DFT results

Formula & Space group & Method & Remark & Formation energy [eV/atom] \\
\hline
C$_{7}$H$_{6}$N$_{2}$S$_{8}$ & C2, monoclinic & HSE06+D3(BJ) & doubtful: it includes the strain energy of another functional's geometry & 0.15 \\
RbTlZn2Sb2 & P-3m1 & HSE06 & doubtful: it includes the strain energy of another functional's geometry & -0.26 \\